Calculated properties

Q: What does DFT-PBE give for ErTlSeTe (R3m)?
A: The total magnetic moment per atom is 0.69 Bohr magnetons per atom.